Computed values

Co2NiSi6 (space group P-3m1), (11-20) surface, 3.8 Å film | r2SCAN meta-GGA | surface energy: 1.72 J/m²
Au2InSn (space group Pmn21), (100) surface, 8.1 Å film | DFT (PBE) (remark: doubtful: it includes the strain energy of another functional's geometry) | surface energy: 0.56 J/m²
ordered Hf₀.₅Zr₀.₅H₂ (space group C2/m, #12), (010) face, 5.3 Å thin film | DFT-LDA (remark: doubtful: it includes the strain energy of another functional's geometry) | surface energy: 2.09 J/m²
SnGe3Te4 (space group Cm), (010) surface, 8.4 Å film | DFT (PBEsol) | surface energy: 0.33 J/m²
InAlO₃ (space group C2/m, #12), (100) face, 12.6 Å thin film | DFT (PBE) (remark: doubtful: it includes the strain energy of another functional's geometry) | surface energy: 0.36 J/m²
Ni3Sn3Bi (space group Cm), (010) surface, 4.1 Å film | r2SCAN meta-GGA | surface energy: 0.90 J/m²
TiNbAlC (space group P6̄m2, #187), (112̄0) face, 6.1 Å thin film | PET-OMAD-S (machine-learned potential) | surface energy: 2.63 J/m²
MoRu (space group P-6m2), (11-20) surface, 8.2 Å film | PET-OMAD-S (machine-learned potential) | surface energy: 2.89 J/m²
half-Heusler LuNiSb (space group F4̄3m, #216), (110) face, 10.9 Å thin film | DFT (PBEsol) | surface energy: 1.53 J/m²
B20 CoGe, (001) face, 9.2 Å thin film | DFT-LDA (remark: doubtful: it includes the strain energy of another functional's geometry) | surface energy: 1.73 J/m²
rock-salt ZrN, (110) face, 8.1 Å thin film | SevenNet-0 (machine-learned potential) | surface energy: 2.12 J/m²
HfThSi₂O₈ (space group I4̄m2, #119), (100) face, 6.9 Å thin film | r2SCAN meta-GGA | surface energy: 0.91 J/m²
Ti₂NbN₃ (space group Immm, #71), (010) face, 6.5 Å thin film | MACE-MPA-0 (machine-learned potential) | surface energy: 1.22 J/m²
CdIn (space group Cmmm, #65), (010) face, 18.9 Å thin film | DFT (PBE) | surface energy: 0.35 J/m²
ordered ZnSe₀.₅Te₀.₅ (space group P3m1, #156), (112̄0) face, 10.3 Å thin film | SCAN (remark: doubtful: it includes the strain energy of another functional's geometry) | surface energy: 0.27 J/m²
Hf₂TaC₃ (space group I4/mmm, #139), (001) face, 20.4 Å thin film | SevenNet-0 (machine-learned potential) | surface energy: 1.59 J/m²